DFT results

Crystal  System  Method  Remark  Difference of the Ge 2p binding energy from that of gaseous GeH4 (the solid's counted from the valence band maximum of Ge, and the gas's from the vacuum level) [eV]
GeO2 on Ge(110)  mean line of the regular Ge atoms inside the amorphous GeO2 in a stack  PBEsol ΔSCF on HSE06 geometries  one small model of the interface; includes this model's interface dipole  -5.21